First-principles data

Formula  Space group  Case  Theory  Remark  Result
clean Cu(111) vs. SiOCH modelled as methylated a-SiO2 with 2.8 Si-CH3/nm² and 1.4 OH/nm²  -  initial uptake of TaCl5 with no inhibitor, at 10 Pa precursor  transition-state theory on r²SCAN+rVV10 (no better than guessing on published processes)  this method missed its lab check on sticking probabilities; first steps on ideal surfaces, not a film's selectivity; one patch of a glass that a learned potential made; the slab may have a lower form; this approach missed its lab check on selectivity  log10[uptake rate on Cu(111) / uptake rate on SiOCH] at 250 °C 1.3
a-WO3 with 4.1 OH/nm² (W native oxide model)  -  reaction O-[C3H9Si]* + MoO2Cl2 → O-MoOCl2(O[C3H9Si])* at a full inhibitor layer of (dimethylamino)trimethylsilane (bound by SiMe3(NMe2) + H* → SiC3H9* + C2H7N; 2.7 per nm²), supercell area of 1.46 nm²  HSE06-D3(BJ)//r²SCAN+rVV10  not checked against measurements; one patch of a glass that a learned potential made  apparent barrier (transition state vs. separated reactants) 1.47 eV; energy barrier with respect to the adsorbed state 2.02 eV; reaction energy from the separated reactants to the adsorbed products -0.17 eV
electron-impact dissociative attachment of FeCl(CO) gas forming Fe(CO) and Cl⁻  -  -  PBE0-D3(BJ)//ωB97X-D3(BJ)  not checked against measurements; a ground state's spin is unsure  0 K thermochemical threshold energy 1.30 eV
pristine Ir(111)  -  surface Ir atom (bonded to 9 Ir, and to C of the adsorbate; 0.1 Å above the adsorbate-free surface's top heavy atom) beside intact adsorbed CF3, areal coverage of 0.98 per square nanometer  PBEsol ΔSCF on r²SCAN+rVV10 geometries  its lab check passed, but had no case like this  iridium 4f7/2 electron binding energy below the Fermi level after calibration against a single experimental peak 60.57 eV; Ir 4f7/2 chemical shift referenced to the substrate's own Ir 4f7/2 line -0.24 eV
θ-CuAl2  I4/mcm  Co on Cu's site  DFT-r2SCAN  not checked against measurements  relaxation volume -3.6 Å3; rate of change of formation energy with (001) in-plane biaxial tensile strain 14 meV/%; dE_f/dε (uniaxial stress ∥ [100], tensile ε > 0) 5 meV/%
Ta(CH3CH(CH2)CH3)Cl4* + H* → TaCl4* + CH3CH(CH3)CH3* on the Al-terminated Al3Ta(110) surface  -  -  harmonic transition-state theory on optB88-vdW//rev-vdW-DF2  the same calculation in rev-vdW-DF2 missed its lab check on barriers; a lower minimum lies just before the saddle  log10 k_fwd (s⁻¹ per site, unit coverages) at 200 °C 11.4; log10 k_fwd (s⁻¹ per site, unit coverages) at 300 °C 11.6; log10 k_fwd (s⁻¹ per site, unit coverages) at 400 °C 11.8
interstitial Sr in amorphous InGaZnO4  -  charge: +2, configurational average over supercells  HSE06 on r²SCAN geometries  not checked against measurements; a learned potential made the glass  barrier to diffuse 10 Å from its lowest-energy site 3.21 eV
SrTiO3 in non-crystalline form  -  reaction Ti-O + H2O → Ti-OH + H-O of one molecule with one Ti-O bond, at one 1.83 Å bond picked as typical, with the attacked Ti bonded to 5 O, and the leaving O to 2 Ti and 2 Sr at angles of 90°, 94° and 129° to the bond, in the product  r²SCAN+rVV10  a learned potential made the glass; other bonds change too; the attacked bond doesn't fully break  distance between the attacked Ti and the leaving O 2.10 Å; distance between the attacked Ti and the O of the molecule 2.00 Å; interatomic distance between the reacting molecule's O and the migrating H 3.71 Å; distance between the leaving-group oxygen and the transferring hydrogen 1.03 Å